According to r²SCAN, YZn12 (I4/mmm, #139) has a bulk elastic modulus of 95 GPa.